Simulation summary

| Crystal | System | Method | Remark | Base-10 logarithm of the equilibrium fractional coverage of the intact adsorbate at 250 °C, without reactions |
|---|---|---|---|---|
| clean Mo(110) | Mo(CO)6 adsorbed on a full inhibitor layer of ethanol (bound by EtOH → C2H5O* + ½ H2; 5.9 per nm²), 10 Pa gas pressure, 1.54 nm² cell | transition-state theory on r2SCAN+rVV10 | not checked against measurements; with estimated vibrations | -9.6 |
| clean Ru(0001) | tricarbonyl(trimethylenemethane)ruthenium adsorbed on a full inhibitor layer of aniline (bound by aniline → C6H6N* + ½ H2; 1.9 per nm²), less one molecule per cell,, 10 Pa gas pressure, 1.57 nm² cell | transition-state theory on rev-vdW-DF2//r2SCAN+rVV10 | not checked against measurements; with estimated vibrations | 0.0 |
| a-SiO2 (4.1 OH/nm²) | tetrakis(dimethylamido)hafnium adsorbed on a full inhibitor layer of trimethoxy(propyl)silane (bound by Si(nPr)(OMe)3 + H* → SiC5H13O2* + CH4O; 2.8 per nm²), 10 Pa gas pressure, 1.45 nm² cell | transition-state theory on optB88-vdW//r2SCAN+rVV10 | not checked against measurements; one patch of a glass that a learned potential made; the slab has a lower form; with estimated vibrations | -7.0 |
| a-Al2O3 (7.2 OH/nm²) | tetrakis(dimethylamido)hafnium adsorbed on a full inhibitor layer of bis(dimethylamino)dimethylsilane (bound by SiMe2(NMe2)2 + H* → SiC4H12N* + C2H7N; 1.8 per nm²), 10 Pa gas pressure, 1.11 nm² cell | transition-state theory on optB88-vdW//r2SCAN+rVV10 | not checked against measurements; one patch of a glass that a learned potential made; the slab has a lower form; with estimated vibrations | -7.8 |
| clean Cu(111) | RuO4 adsorbed on a full inhibitor layer of iodoethane (bound by EtI → C2H5* + I*; 2.7 per nm²), less one molecule per cell,, 10 Pa gas pressure, 1.48 nm² cell | transition-state theory on optB88-vdW//r2SCAN+rVV10 | not checked against measurements; with estimated vibrations | 0.0 |
| a-TiO2 (4.1 OH/nm²) | HfCl4 adsorbed on a full inhibitor layer of trimethoxy(propyl)silane (bound by Si(nPr)(OMe)3 + H* → SiC5H13O2* + CH4O; 2.0 per nm²), less one molecule per cell,, 10 Pa gas pressure, 1.46 nm² cell | transition-state theory on HSE06-D3(BJ)//r2SCAN+rVV10 | not checked against measurements; one patch of a glass that a learned potential made; with estimated vibrations | 0.0 |
| clean W(110) | (cyclopentadienyl)tris(dimethylamido)hafnium adsorbed, 10 Pa gas pressure, 1.13 nm² cell | transition-state theory on r2SCAN+rVV10 | crowded by its periodic images; the adsorbed molecule has a nearly broken bond | 0.0 |
| β-Si3N4(0001) with 6.0 OH/nm² and 6.0 NH/nm² | acetic acid adsorbed, 10 Pa gas pressure, 1.50 nm² cell | transition-state theory on r2SCAN+rVV10 | not checked against measurements; the slab has a lower form | -5.2 |